Computed values

a free-standing (001) film of 6 cation layers cut from tetragonal (P42/nmc) HfO2, indexed on a 3.6 × 3.6 × 5.2 Å cell, with 1 NH3 taken up on each face per 25 Å² cell / PBEsol on r2SCAN+rVV10 geometries (remark: not checked against measurements; the film left that phase as it relaxed, and what it became depends on the search; sensitive to the arrangement of H) / magnitude of the difference between its faces' vacuum levels 0.01 eV
m-ZrO2 (010) slab in vacuum (P21/c, 6 cation layers), double-sided HCl adsorption, 2 per side per 27 Å² cell / LDA on r2SCAN+rVV10 geometries (remark: not checked against measurements; sensitive to the arrangement of H) / magnitude of the difference between its faces' vacuum levels 0.00 eV
isolated slab of 6 cation layers cleaved from bulk rutile GeO2 (P42/mnm) along the (101) plane, 2×1 slab model with a 46 Å² cross section, 5 H2O added to each of its two faces / r2SCAN on r2SCAN+rVV10 geometries (remark: not checked against measurements; some molecules are loosely bound and turn easily; sensitive to the arrangement of H) / magnitude of the difference between its faces' vacuum levels 0.00 eV
m-Hf0.5Zr0.5O2 (001) slab in vacuum (P21/c, 6 cation layers), alternating Hf and Zr planes, 2 H2O adsorbed per 27 Å² cell on each surface / r2SCAN on r2SCAN+rVV10 geometries (remark: not checked against measurements; sensitive to the arrangement of H) / magnitude of the difference between its faces' vacuum levels 0.25 eV